Relaxed structures from a DFT study of Ge on Hf's site near the interface of monoclinic HfO2(001) on amorphous SiO2

They can include metastable forms and reference structures, such as a clean host or a free molecule. Learned potentials proposed many of the starting structures, and made any amorphous part.

A periodic cell (GeHf49O178Si39, charge +1, net moment 1 μB), relaxed in r2SCAN:
267
Lattice="11.4649 0 0 0.1224 11.5557 0 0 0 26.6217" pbc="T T T"
O 10.477 1.83 0.044
O 0.534 4.043 0.011
O 1.062 6.644 0.075
O 3.448 11.269 0.085
O 5.827 4.416 0.212
O 7.949 8.917 0.151
Ge 4.595 5.773 0.324
O 3.011 8.564 0.26
O 2.773 2.239 0.49
O 5.7 7.059 0.48
O 0.65 9.226 0.515
O 7.441 0.265 0.57
O 9.625 5.246 0.58
Hf 5.687 11.357 0.604
Hf 10.026 9 0.963
Hf 7.68 4.556 1.125
Hf 0.739 2.238 1.199
Hf 9.11 0.798 1.358
Hf 4.621 3.026 1.448
O 3.711 4.935 1.605
Hf 0.177 5.593 1.562
Hf 2.365 10.117 1.602
O 8.213 2.749 1.654
Hf 6.841 8.047 1.705
O 1.15 0.337 1.772
O 5.8 9.744 1.849
O 10.637 7.35 1.993
O 5.431 1.39 2.369
O 7.716 6.122 2.413
O 10.083 10.698 2.382
O 0.924 3.763 2.515
O 3.169 8.474 2.604
O 10.751 1.781 2.695
O 6.243 4.003 2.718
O 8.601 8.649 2.716
O 3.809 10.99 2.81
O 1.588 6.247 2.892
O 8.118 0.596 3.237
O 3.479 2.867 3.174
O 10.333 5.127 3.234
O 1.149 9.769 3.287
O 5.82 7.562 3.409
Hf 0.162 0.038 3.656
Hf 7.119 2.316 3.66
Hf 2.553 4.669 3.731
Hf 9.499 6.956 3.711
Hf 4.794 9.365 3.734
Hf 3.932 1.054 4.058
Hf 10.832 3.377 4.138
Hf 6.28 5.678 4.147
Hf 1.723 7.946 4.12
Hf 8.641 10.323 4.084
O 1.897 0.81 4.404
O 6.625 10.03 4.422
O 8.822 3.065 4.452
O 4.295 5.367 4.454
O 11.192 7.566 4.574
O 5.843 1.349 5.013
O 10.511 10.579 5.039
O 1.29 3.671 5.088
O 8.193 5.94 5.081
O 3.624 8.264 5.132
O 11.118 1.495 5.322
O 6.572 3.805 5.338
O 4.354 10.748 5.341
O 2.055 6.093 5.425
O 8.924 8.406 5.364
O 3.563 2.076 5.891
O 1.336 8.978 5.918
O 8.246 11.325 5.891
O 10.472 4.385 5.952
O 5.933 6.62 5.997
Hf 1.556 1.749 6.293
Hf 8.454 4.072 6.332
Hf 6.257 10.968 6.292
Hf 3.911 6.368 6.377
Hf 10.819 8.633 6.353
Hf 9.874 0.431 6.706
Hf 5.299 2.766 6.71
Hf 3.078 9.663 6.742
Hf 0.746 5.079 6.8
Hf 7.678 7.358 6.774
O 2.118 11.462 7.03
O 8.935 2.248 7.101
O 4.359 4.553 7.133
O 6.698 9.138 7.084
O 11.297 6.871 7.234
O 6.185 1.055 7.635
O 10.858 10.29 7.637
O 1.63 3.361 7.703
O 8.555 5.661 7.745
O 3.984 7.965 7.746
O 0.072 1.3 7.939
O 4.76 10.525 7.923
O 6.99 3.638 7.969
O 2.427 5.923 8.041
O 9.327 8.202 8.027
O 8.793 0.088 8.5
O 4.259 2.441 8.525
O 1.99 9.311 8.503
O 11.136 4.72 8.619
O 6.637 7.037 8.654
Hf 7.889 1.886 8.896
Hf 5.646 8.817 8.939
Hf 1.067 11.125 8.88
Hf 3.307 4.221 8.98
Hf 10.211 6.528 9.078
Hf 4.681 0.606 9.28
Hf 0.142 2.904 9.377
Hf 7.082 5.217 9.431
Hf 9.361 9.842 9.359
Hf 2.475 7.563 9.459
O 2.685 0.263 9.66
O 7.374 9.531 9.722
O 9.616 2.45 9.85
O 5.081 4.898 9.853
O 0.512 7.106 9.922
O 6.574 0.848 10.235
O 11.245 10.136 10.199
O 2.012 3.184 10.299
O 8.951 5.384 10.388
O 4.416 7.742 10.376
O 0.443 1.002 10.545
O 7.313 3.302 10.521
O 5.119 10.241 10.505
O 2.818 5.611 10.637
O 9.675 7.926 10.728
O 4.3 1.622 11.064
O 2.097 8.844 11.107
O 8.953 10.964 11.126
O 11.238 3.872 11.256
Hf 2.298 1.216 11.535
O 6.707 6.126 11.513
Hf 9.199 3.635 11.589
Hf 4.7 5.921 11.634
Hf 7.045 10.463 11.601
Hf 0.103 8.252 11.722
Hf 6.116 2.197 11.788
Hf 10.739 11.538 11.837
Hf 3.844 9.471 11.9
Hf 1.544 4.595 12.04
O 3.01 11.147 12.346
Hf 8.404 7.039 12.395
O 7.519 8.768 12.379
O 4.997 3.855 12.481
O 1.458 6.88 12.578
O 10.978 9.835 12.714
O 9.627 1.662 12.782
O 7.198 0.672 12.867
O 2.53 2.891 12.851
O 7.594 3.076 13.037
O 4.008 7.706 12.989
O 9.344 4.934 13.1
O 5.448 10.51 13.077
O 0.679 0.653 13.154
O 10.48 7.066 13.169
O 3.281 5.389 13.272
Si 3.99 3.104 13.549
O 4.767 1.593 13.607
Si 8.239 1.709 13.638
Si 2.717 6.884 13.593
O 0.467 4.777 13.66
Si 10.58 5.582 13.953
Si 5.029 0.043 14.243
O 1.596 9.82 14.263
O 8.102 6.946 14.377
Si 0.832 11.289 14.479
O 3.9 3.531 15.059
O 2.316 7.401 15.074
O 3.932 11.008 15.084
O 10.8 11.022 15.094
O 8.203 1.678 15.26
O 6.142 0.241 15.385
Si 1.604 8.788 15.533
O 10.419 5.393 15.558
O 8.949 9.142 15.601
O 1.541 0.42 15.712
Si 8.245 7.673 15.795
O 11.516 8.605 15.918
Si 10.367 9.762 16.035
Si 6.9 1.378 16.232
Si 2.908 11.113 16.314
O 6.004 2.728 16.438
O 6.776 7.821 16.429
Si 4.615 3.582 16.495
O 2.423 9.595 16.691
O 4.799 5.155 16.801
O 9.067 6.919 17.005
Si 10.287 5.865 17.101
O 3.536 2.965 17.516
O 3.438 0.309 17.574
O 0.199 6.567 17.592
O 10.328 10.261 17.558
O 7.243 0.77 17.691
O 4.597 7.71 17.699
Si 6.112 8.311 17.799
O 6.359 9.896 17.863
Si 4.238 6.144 17.962
O 2.662 5.981 18.173
O 10.04 4.707 18.259
Si 3.107 1.682 18.38
O 1.537 1.693 18.727
Si 7.08 11.073 18.709
Si 1.239 6.371 18.806
Si 10.117 10.558 19.118
O 6.707 7.701 19.199
O 5.037 5.659 19.286
O 8.511 10.673 19.374
O 10.781 0.359 19.487
O 4.03 1.73 19.691
Si 10.745 4.383 19.718
O 1.37 7.72 19.67
O 0.687 5.185 19.759
Si 0.419 1.464 19.88
O 5.997 11.377 19.87
O 11.049 2.832 20.009
O 10.786 9.38 20.024
Si 6.204 6.442 20.072
O 7.444 5.469 20.375
O 1.861 10.134 20.496
Si 0.784 8.912 20.562
Si 4.867 0.777 20.679
O 9.845 4.856 20.99
O 1.224 1.013 21.242
O 5.877 1.695 21.533
O 5.53 6.836 21.512
Si 8.374 4.987 21.603
Si 2.249 11.254 21.614
O 3.854 11.554 21.567
O 5.267 4.191 21.977
O 0.687 8.463 22.13
O 7.788 3.559 22.169
Si 6.28 2.988 22.374
Si 5.053 5.693 22.544
O 8.303 6.106 22.806
O 3.529 5.811 23.021
O 1.811 10.63 23.073
Si 0.91 9.317 23.486
O 6.064 2.498 23.921
O 5.943 5.804 23.906
Si 7.369 6.518 24.073
O 10.933 9.736 24.07
O 10.163 0.64 24.28
O 1.606 4.82 24.304
O 7.157 8.085 24.332
O 11.296 2.943 24.362
Si 3.153 5.134 24.439
O 8.373 10.318 24.466
O 3.568 1.328 24.6
O 1.596 8.439 24.68
O 4.004 3.807 24.82
O 10.579 5.41 24.76
Si 9.888 10.705 24.801
Si 4.787 2.394 24.878
Si 0.283 4.344 25.04
Si 11.102 1.576 25.157
Si 7.327 9.388 25.291
O 8.047 5.878 25.437
O 1.121 1.007 25.64
O 3.537 6.15 25.635
O 5.98 10.198 25.634
Si 9.628 6.15 25.824
Si 2.735 1.02 25.96
O 10.011 7.678 26.002
Si 1.517 8.109 26.27
O 5.252 1.882 26.375
O 10.019 10.761 26.425

A periodic cell (GeHf49O178Si39, charge +1, net moment 1 μB), relaxed in r2SCAN:
267
Lattice="11.4649 0 0 0.1224 11.5557 0 0 0 26.6217" pbc="T T T"
O 0.505 3.99 0.028
O 0.964 6.553 0.018
O 10.471 1.781 0.091
O 7.925 8.844 0.147
O 3.392 11.18 0.071
O 6.111 4.169 0.254
O 2.957 8.166 0.341
O 2.781 2.203 0.503
O 9.637 5.272 0.545
Ge 3.866 6.566 0.507
O 0.71 9.187 0.515
O 7.441 0.216 0.635
O 5.523 7.021 0.604
Hf 5.665 11.379 0.675
Hf 10.01 8.98 0.966
Hf 0.768 2.197 1.204
Hf 7.729 4.505 1.202
Hf 4.699 3.207 1.32
Hf 9.107 0.779 1.402
O 3.618 5.116 1.534
Hf 0.132 5.551 1.563
Hf 2.389 10.022 1.629
Hf 6.804 8 1.695
O 1.174 0.273 1.786
O 8.273 2.696 1.782
O 5.803 9.719 1.891
O 10.624 7.335 1.997
O 5.451 1.5 2.336
O 7.718 6.168 2.445
O 10.104 10.689 2.407
O 0.917 3.756 2.522
O 10.79 1.754 2.727
O 8.597 8.664 2.719
O 6.263 4.048 2.787
O 3.22 8.502 2.777
O 3.855 11.034 2.775
O 1.557 6.277 2.894
O 3.529 2.968 3.139
O 10.295 5.105 3.234
O 8.123 0.575 3.29
O 1.152 9.745 3.301
O 5.852 7.59 3.485
Hf 0.187 0.015 3.649
Hf 7.124 2.316 3.655
Hf 2.556 4.694 3.702
Hf 9.491 6.966 3.701
Hf 4.797 9.379 3.772
Hf 3.948 1.134 3.977
Hf 10.839 3.363 4.137
Hf 8.654 10.31 4.095
Hf 6.289 5.7 4.15
Hf 1.766 7.945 4.169
O 1.92 0.846 4.383
O 8.835 3.05 4.499
O 4.29 5.419 4.461
O 6.65 10.051 4.461
O 11.193 7.583 4.585
O 5.836 1.337 5.009
O 1.294 3.682 5.088
O 8.202 5.939 5.108
O 10.528 10.568 5.069
O 11.138 1.49 5.343
O 3.667 8.253 5.253
O 6.578 3.797 5.367
O 2.054 6.101 5.447
O 8.918 8.405 5.379
O 4.342 10.751 5.365
O 3.574 2.103 5.868
O 8.264 11.32 5.934
O 10.481 4.39 5.966
O 1.355 8.98 5.978
O 5.949 6.59 6.058
Hf 1.584 1.752 6.269
Hf 8.461 4.076 6.329
Hf 10.825 8.639 6.344
Hf 6.266 10.975 6.282
Hf 3.928 6.379 6.382
Hf 9.889 0.437 6.704
Hf 5.309 2.76 6.691
Hf 0.748 5.077 6.785
Hf 7.688 7.36 6.776
Hf 3.112 9.667 6.773
O 2.118 11.46 7.044
O 8.956 2.259 7.13
O 4.356 4.539 7.143
O 6.681 9.128 7.101
O 11.301 6.87 7.249
O 6.199 1.066 7.649
O 1.638 3.368 7.705
O 10.875 10.297 7.67
O 8.562 5.669 7.774
O 3.99 7.951 7.821
O 0.083 1.313 7.954
O 6.997 3.647 7.989
O 9.337 8.217 8.028
O 4.771 10.53 7.951
O 2.431 5.923 8.059
O 8.821 0.11 8.523
O 4.263 2.43 8.53
O 2.03 9.322 8.61
O 11.149 4.724 8.651
O 6.655 7.048 8.707
Hf 7.902 1.895 8.894
Hf 5.663 8.816 8.947
Hf 1.068 11.138 8.877
Hf 3.318 4.2 8.953
Hf 10.221 6.537 9.069
Hf 4.699 0.61 9.28
Hf 9.377 9.856 9.345
Hf 0.146 2.898 9.366
Hf 7.094 5.213 9.427
Hf 2.479 7.517 9.444
O 2.699 0.271 9.659
O 7.39 9.578 9.708
O 9.626 2.459 9.881
O 5.071 4.908 9.871
O 0.502 7.138 9.946
O 11.268 10.119 10.241
O 6.583 0.859 10.252
O 2.034 3.142 10.293
O 8.956 5.402 10.418
O 4.394 7.743 10.445
O 0.453 0.992 10.545
O 7.319 3.314 10.535
O 5.145 10.234 10.528
O 2.782 5.595 10.652
O 9.631 7.963 10.715
O 4.314 1.606 11.092
O 8.969 10.993 11.125
O 2.091 8.791 11.204
O 11.272 3.82 11.302
Hf 2.314 1.175 11.524
O 6.699 6.111 11.548
Hf 9.214 3.656 11.6
Hf 4.706 5.922 11.643
Hf 7.075 10.499 11.585
Hf 11.472 8.366 11.703
Hf 6.129 2.219 11.793
Hf 10.609 0.048 11.855
Hf 1.609 4.502 11.986
Hf 3.959 9.456 11.962
O 2.997 11.075 12.307
Hf 8.381 7.058 12.374
O 7.48 8.775 12.353
O 4.967 3.845 12.519
O 1.539 7.255 12.614
O 9.634 1.687 12.826
O 10.928 9.912 12.761
O 7.204 0.703 12.881
O 2.528 2.852 12.869
O 7.606 3.111 13.048
O 9.426 4.95 13.103
O 10.463 7.156 13.141
O 4.116 7.721 13.089
O 5.47 10.511 13.097
O 0.706 0.667 13.158
O 3.223 5.456 13.232
O 4.764 1.562 13.637
Si 3.989 3.047 13.575
O 0.598 5.096 13.559
Si 8.236 1.743 13.665
Si 2.779 6.96 13.654
Si 10.618 5.688 13.927
Si 5.049 0.027 14.283
O 1.594 9.845 14.294
O 8.117 6.949 14.356
Si 0.844 11.316 14.497
O 3.849 3.518 15.065
O 2.341 7.431 15.135
O 3.95 10.97 15.1
O 10.82 11.062 15.135
O 8.192 1.71 15.284
O 6.165 0.234 15.411
O 10.505 5.423 15.522
Si 1.599 8.819 15.568
O 8.956 9.152 15.57
O 1.582 0.466 15.699
Si 8.259 7.68 15.776
O 11.508 8.624 15.927
Si 10.359 9.784 16.042
Si 6.892 1.395 16.26
Si 2.921 11.139 16.328
O 5.976 2.737 16.423
O 6.794 7.812 16.419
Si 4.592 3.601 16.493
O 4.769 5.185 16.732
O 2.4 9.64 16.728
O 9.095 6.913 16.962
Si 10.326 5.876 17.077
O 3.537 3.004 17.547
O 3.478 0.351 17.56
O 0.218 6.595 17.583
O 10.28 10.266 17.564
O 7.223 0.794 17.72
O 4.611 7.726 17.676
Si 6.134 8.306 17.795
O 6.41 9.888 17.846
Si 4.242 6.159 17.925
O 10.073 4.71 18.221
O 2.67 6.003 18.159
Si 3.126 1.703 18.399
O 1.555 1.683 18.732
Si 7.075 11.074 18.724
Si 1.252 6.393 18.805
Si 10.109 10.575 19.13
O 5.061 5.627 19.212
O 6.708 7.682 19.194
O 8.507 10.705 19.404
O 10.788 0.373 19.475
O 4.049 1.739 19.706
Si 10.754 4.397 19.701
O 0.692 5.207 19.749
O 1.384 7.747 19.654
Si 0.428 1.472 19.883
O 5.953 11.331 19.855
O 11.066 2.846 19.987
Si 6.196 6.406 20.048
O 10.789 9.392 20.016
O 7.433 5.432 20.349
O 1.862 10.154 20.497
Si 0.789 8.928 20.557
Si 4.875 0.767 20.692
O 9.837 4.864 20.957
O 1.22 1.025 21.25
O 5.946 1.653 21.503
O 5.475 6.778 21.465
O 3.726 0.015 21.585
Si 8.368 4.989 21.592
Si 2.243 11.263 21.631
O 5.291 4.131 21.931
O 0.682 8.461 22.112
O 7.809 3.558 22.184
Si 6.309 2.95 22.369
Si 5.043 5.624 22.515
O 8.287 6.149 22.749
O 3.516 5.658 22.983
O 1.787 10.626 23.075
Si 0.878 9.309 23.479
O 5.953 5.777 23.849
O 6.043 2.435 23.896
Si 7.351 6.541 24.034
O 10.887 9.725 24.026
O 10.131 0.614 24.312
O 1.636 4.637 24.315
O 7.07 8.102 24.308
O 11.197 2.922 24.395
Si 3.167 5.05 24.443
O 8.336 10.302 24.496
O 3.532 1.307 24.594
O 10.625 5.425 24.739
O 1.544 8.423 24.667
Si 9.86 10.673 24.81
Si 4.783 2.342 24.879
O 4.063 3.786 24.921
Si 0.271 4.303 25.051
Si 11.069 1.55 25.19
Si 7.28 9.371 25.309
O 8.087 5.954 25.369
O 3.459 6.205 25.493
O 1.104 1.011 25.663
O 5.957 10.195 25.704
Si 9.653 6.176 25.785
Si 2.731 0.98 25.975
O 10.053 7.706 25.986
Si 1.455 8.02 26.233
O 5.211 1.794 26.366
O 10.02 10.71 26.431

A periodic cell (GeHf49O178Si39, charge +2), relaxed in r2SCAN:
267
Lattice="11.4649 0 0 0.1224 11.5557 0 0 0 26.6217" pbc="T T T"
O 0.512 3.983 0.025
O 0.969 6.552 0.021
O 10.474 1.777 0.088
O 7.928 8.838 0.146
O 3.395 11.172 0.076
O 6.105 4.16 0.251
O 2.962 8.162 0.347
O 2.788 2.193 0.508
Ge 3.864 6.556 0.516
O 0.716 9.182 0.518
O 7.446 0.207 0.637
O 9.647 5.265 0.551
O 5.522 7.004 0.621
Hf 5.672 11.368 0.656
Hf 10.015 8.974 0.959
Hf 0.773 2.191 1.196
Hf 7.728 4.502 1.188
Hf 4.697 3.196 1.313
Hf 9.114 0.773 1.394
O 3.613 5.106 1.547
Hf 0.137 5.546 1.556
Hf 2.393 10.014 1.629
Hf 6.807 7.998 1.688
O 1.177 0.263 1.79
O 8.271 2.692 1.776
O 5.797 9.712 1.889
O 10.631 7.332 2
O 5.455 1.496 2.339
O 7.724 6.164 2.441
O 10.112 10.685 2.412
O 0.923 3.752 2.52
O 10.795 1.752 2.723
O 8.601 8.662 2.717
O 6.268 4.048 2.781
O 3.224 8.492 2.784
O 3.853 11.027 2.788
O 1.558 6.277 2.899
O 3.534 2.959 3.148
O 10.304 5.103 3.239
O 8.131 0.572 3.29
O 1.162 9.739 3.319
O 5.866 7.59 3.492
Hf 0.189 0.007 3.642
Hf 7.126 2.309 3.639
Hf 2.563 4.69 3.689
Hf 9.496 6.962 3.689
Hf 4.8 9.371 3.769
Hf 3.951 1.127 3.973
Hf 10.845 3.356 4.124
Hf 6.297 5.695 4.135
Hf 8.66 10.306 4.087
Hf 1.769 7.936 4.172
O 1.922 0.843 4.387
O 8.838 3.049 4.493
O 4.295 5.422 4.456
O 6.653 10.056 4.457
O 11.195 7.584 4.591
O 5.839 1.328 5.011
O 1.298 3.668 5.089
O 8.204 5.934 5.105
O 10.535 10.555 5.077
O 11.138 1.483 5.338
O 3.67 8.244 5.261
O 6.577 3.79 5.361
O 2.056 6.086 5.448
O 8.915 8.399 5.377
O 4.34 10.732 5.378
O 3.58 2.076 5.891
O 8.27 11.315 5.936
O 10.485 4.384 5.967
O 1.367 8.943 6.026
O 5.956 6.577 6.062
Hf 1.586 1.738 6.259
Hf 8.464 4.075 6.307
Hf 10.826 8.636 6.338
Hf 6.272 10.977 6.269
Hf 3.938 6.374 6.364
Hf 9.895 0.438 6.692
Hf 5.317 2.756 6.68
Hf 0.748 5.065 6.767
Hf 7.69 7.36 6.762
Hf 3.124 9.656 6.783
O 2.093 11.425 7.038
O 8.961 2.262 7.126
O 4.34 4.527 7.133
O 6.673 9.122 7.097
O 11.3 6.857 7.252
O 6.206 1.064 7.65
O 1.645 3.366 7.707
O 10.884 10.297 7.681
O 8.565 5.673 7.771
O 3.993 7.935 7.83
O 0.086 1.314 7.951
O 7 3.653 7.979
O 9.344 8.22 8.025
O 4.773 10.531 7.956
O 2.427 5.924 8.059
O 8.829 0.121 8.517
O 4.307 2.447 8.556
O 11.163 4.723 8.665
O 6.658 7.054 8.719
O 2.087 9.328 8.738
Hf 7.905 1.903 8.88
Hf 3.313 4.178 8.933
Hf 5.669 8.82 8.935
Hf 1.075 11.131 8.875
Hf 10.222 6.529 9.05
Hf 4.71 0.608 9.27
Hf 9.381 9.874 9.316
Hf 0.145 2.884 9.356
Hf 7.101 5.212 9.403
Hf 2.472 7.46 9.423
O 2.697 0.351 9.598
O 7.399 9.606 9.684
O 9.624 2.46 9.889
O 5.058 4.93 9.858
O 0.483 7.186 9.966
O 6.594 0.871 10.256
O 2.042 3.109 10.291
O 11.272 10.102 10.26
O 8.954 5.398 10.4
O 0.452 0.982 10.538
O 7.31 3.326 10.529
O 4.358 7.769 10.479
O 5.173 10.242 10.521
O 2.749 5.582 10.651
O 9.569 7.974 10.719
O 4.322 1.551 11.127
O 8.982 11.012 11.107
O 11.277 3.782 11.32
Hf 2.32 1.148 11.502
O 2.079 8.496 11.547
Hf 9.21 3.674 11.593
Hf 4.706 5.902 11.624
O 6.686 6.1 11.557
Hf 7.097 10.535 11.553
Hf 11.319 8.411 11.699
Hf 6.134 2.229 11.79
Hf 10.602 0.094 11.863
Hf 1.611 4.447 11.97
Hf 4.08 9.451 12.008
O 2.882 10.916 12.104
O 7.399 8.783 12.33
Hf 8.319 7.074 12.395
O 4.94 3.844 12.505
O 1.638 7.457 12.505
O 9.637 1.703 12.847
O 10.866 9.954 12.777
O 7.209 0.722 12.884
O 2.523 2.824 12.884
O 7.611 3.132 13.044
O 9.452 4.989 13.079
O 5.463 10.556 13.096
O 0.73 0.662 13.156
O 3.191 5.482 13.198
O 10.421 7.234 13.169
O 4.166 7.722 13.153
O 0.635 5.299 13.446
Si 3.985 3.042 13.584
O 4.768 1.571 13.661
Si 8.234 1.765 13.679
Si 2.831 6.972 13.681
Si 10.626 5.748 13.906
Si 5.058 0.049 14.313
O 1.565 9.85 14.29
O 8.071 6.958 14.358
Si 0.828 11.325 14.508
O 3.855 3.565 15.055
O 2.264 7.423 15.105
O 3.929 10.981 15.07
O 10.801 11.083 15.141
O 8.179 1.728 15.293
O 6.169 0.232 15.437
O 10.557 5.436 15.491
Si 1.565 8.833 15.569
O 8.937 9.158 15.556
O 1.572 0.465 15.709
Si 8.246 7.686 15.783
O 11.48 8.646 15.938
Si 10.328 9.806 16.049
Si 6.889 1.407 16.285
Si 2.918 11.139 16.326
O 5.961 2.741 16.42
O 6.792 7.812 16.442
Si 4.583 3.615 16.5
O 4.771 5.194 16.749
O 2.406 9.631 16.711
O 9.108 6.9 16.929
Si 10.349 5.877 17.057
O 3.491 0.35 17.545
O 3.517 2.998 17.527
O 0.231 6.607 17.568
O 10.238 10.281 17.568
O 7.22 0.808 17.741
O 4.608 7.739 17.685
Si 6.132 8.319 17.815
O 6.416 9.899 17.846
Si 4.244 6.172 17.944
O 10.092 4.709 18.192
O 2.67 6.012 18.156
Si 3.124 1.698 18.394
O 1.555 1.658 18.724
Si 7.069 11.081 18.742
Si 1.254 6.404 18.803
Si 10.096 10.581 19.143
O 5.058 5.644 19.231
O 6.704 7.7 19.213
O 8.497 10.713 19.427
O 10.781 0.376 19.475
O 1.384 7.76 19.647
O 4.054 1.743 19.693
Si 10.757 4.399 19.686
O 0.69 5.219 19.74
Si 0.426 1.47 19.88
O 5.937 11.325 19.861
O 11.075 2.851 19.965
O 10.784 9.393 20.011
Si 6.198 6.419 20.068
O 7.434 5.442 20.353
O 1.853 10.165 20.497
Si 0.786 8.935 20.557
Si 4.867 0.772 20.694
O 9.835 4.862 20.937
O 1.211 1.033 21.252
O 5.942 1.656 21.498
O 5.483 6.786 21.487
O 3.714 0.029 21.587
Si 8.373 4.984 21.588
Si 2.233 11.271 21.634
O 5.296 4.134 21.932
O 0.682 8.463 22.11
O 7.813 3.55 22.174
Si 6.312 2.949 22.365
Si 5.049 5.623 22.525
O 8.298 6.13 22.76
O 3.522 5.657 22.992
O 1.78 10.63 23.078
Si 0.88 9.307 23.479
O 6.046 2.433 23.893
O 5.959 5.762 23.862
Si 7.359 6.523 24.04
O 10.89 9.713 24.036
O 10.138 0.606 24.31
O 1.639 4.633 24.313
O 7.083 8.086 24.31
O 11.202 2.915 24.391
Si 3.17 5.042 24.447
O 8.34 10.297 24.496
O 3.537 1.295 24.595
O 10.628 5.418 24.741
O 1.553 8.422 24.667
Si 9.863 10.668 24.808
Si 4.787 2.334 24.875
O 4.061 3.775 24.93
Si 0.276 4.296 25.046
Si 11.074 1.544 25.185
Si 7.287 9.36 25.301
O 8.088 5.939 25.384
O 3.457 6.193 25.505
O 1.108 1.01 25.672
O 5.961 10.181 25.698
Si 9.658 6.165 25.788
Si 2.736 0.971 25.975
O 10.056 7.697 25.99
Si 1.463 8.018 26.231
O 5.216 1.782 26.363
O 10.021 10.708 26.434
